Task: estimate the DFT (LDA) result for TiNiCuAl [F4̄3m] (-1% biaxial strain parallel to (001)).
Answer: calculated Eg 0.0 eV

Task: estimate the hybrid DFT (HSE06) result for Mg₂BiSbO₆ [R3̄].
Answer: calculated Eg 4.1 eV